Calculated properties

crystal & case & theory & remark & core-level Sb 3d5/2 binding-energy shift (relative to Sb bonded to 3 O in gaseous Sb(OEt)3) [eV] \\
\hline
α-cristobalite SiO2(101) with 4.9 single silanols per nm² & Sb atom (in C8H23OSb2Si2; bonded to O and Sb, and to O of the surface) of the adsorbed product of the step O-Sb(OEt)2* + Sb(SiMe3)3 → O-Sb(OEt)(Sb(SiMe3)2)* + SiMe3(OEt) (earlier: Sb(OEt)3 binds at O-H and loses OEt as EtOH), coverage 0.61 per nm² & HSE06 ΔSCF on r²SCAN+rVV10 geometries & not checked against measurements; the product may have lower forms; less sure, as electrons probably drifted into a level that the hole pulls down & -0.47 \\